Simulation summary

| Formula | System | Theory | Remark | Result |
|---|---|---|---|---|
| amorphous SiO2 with 4.1 OH per 100 Å² of surface | reaction O-H* + Ru(EtCp)(NC4H4) → O-Ru(EtCp)* + pyrrole (Ru(EtCp)(NC4H4) = (ethylcyclopentadienyl)(pyrrolyl)ruthenium) at a full inhibitor layer of bis(dimethylamino)dimethylsilane (bound by SiMe2(NMe2)2 + H* → SiC4H12N* + C2H7N; 2.1 per nm²), supercell area 1.45 nm², p_gas = 10 Pa | transition-state theory on optB88-vdW//r2SCAN+rVV10 | not checked against measurements; no saddle was found; one patch of a glass that a learned potential made; the products lie above the transition state; the slab has a lower form; with estimated vibrations | log10 of the net rate per site in s⁻¹, ignoring competing reactions (150 °C) -8.1; log10 of the net rate per site in s⁻¹, ignoring competing reactions (250 °C) -5.8; log10 of the net rate per site in s⁻¹, ignoring competing reactions (350 °C) -4.3 |
| the gas-phase reaction Ir(thd)(chd) → Ir(chd) + thd | chd: 1,3-cyclohexadiene, thd: 2,2,6,6-tetramethyl-3,5-heptanedionato | ωB97M(2)//PBE0-D3(BJ) | not checked against measurements | bond dissociation enthalpy at 298 K 530.5 kJ/mol |
| a-Si3N4 with 4.3 NH2/nm² and 4.3 NH/nm² | F atom (bonded to Si of the surface) of reacted SiF4 (split into F3Si (on N) and F (on Si)), surface concentration Γ = 0.86 nm⁻² | r2SCAN on r2SCAN+rVV10 geometries | one small patch, and a learned potential made the glass; the surface is metastable, as it has a lower form; other products may be lower | Bader charge of F (ground state) -0.87 e; Bader charge of F (with the core hole, counting its charge) -0.05 e; adsorbate's gain of Bader electrons with the core hole (which overstates the charge transfer) 0.14 |
| Ru(EtCp)2 adsorbed on 4H-SiC(0001), with one H on each top Si atom | coverage 1.02 per nm², intact | rev-vdW-DF2//r2SCAN+rVV10 | not checked against measurements | adsorption energy (negative if bound) -0.58 eV |